Hf3Zr2VN6 (space group P3m1) (+1% biaxial strain in the (0001) plane) was studied in HISS, where its average volume per atom equals 11 Å³/atom.
NiAuCuIn (space group F-43m) was studied in r2SCAN, where its cell length a equals 6.181 Å, its mass density equals 12.21 g/cm^3 and its mean nearest-neighbour (NN) spacing equals 2.677 Å.
Within HSE06, MgCoGa (space group No. 129) is found to have a C33 of 120.0 GPa, a C44 of 14.67 GPa, a polycrystalline Poisson's ratio ν (Hill average) of 0.298, a longitudinal wave velocity of the polycrystalline aggregate of 4.847 km/s, a S-wave velocity of the polycrystalline material of 2.600 km/s and a θD^el of 343.9 K.
Within PBEsol, Nb3Pb2 (space group No. 127) is found to have an average volume per atom of 20 Å³/atom.
Y2NiCd (space group No. 11) was studied in r2SCAN, where its density of states N(E) averaged over approximately EF ± 0.2 eV equals 0.750 states/eV per atom.
AgNi2AsO6 (space group No. 146) (spins alternating (10-11) planes) was studied in PBEsol, where its max. atomic spin moment ms equals 1.360 Bohr magnetons and its total energy relative to the FM-initialised calculation equals 0.17 meV per Ni atom.
In7NP3As3 (space group No. 160) was studied in SevenNet-0 (machine-learned potential), where its average volume per atom equals 26 Å³/atom.
Within r2SCAN, Ti2CdI4 (space group C2/m) is found to have a bulk modulus B0 of 11 GPa.
Within r2SCAN, Rb3NiO2 (space group No. 136) (+1.5% uniaxial strain along [110]) is found to have a cell length a of 6.337 Å, a c-axis length of 7.227 Å, a mass density of 3.973 g/cm^3, a mean nearest-neighbour (NN) spacing of 2.302 Å, a shortest O–X distance (X in the first shell) of 1.753 Å and a maximum first-shell bond length around oxygen of 1.763 Å.
Within HSE06+D3, Rn (space group P63/mmc) is found to have a theoretical band-gap energy of 6.1 eV.
Within PET-OMat-S (machine-learned potential), Sc4PSeS2 (space group No. 10) (-1% biaxial strain in the (100) plane) is found to have an average volume per atom of 19 Å³/atom.
Within r2SCAN, HfCu2Zn (space group No. 123) (on the lattice of TiCu2Zn) is found to have a lowest optical phonon frequency at Γ (imaginary shown as negative) of 127.0 cm-1.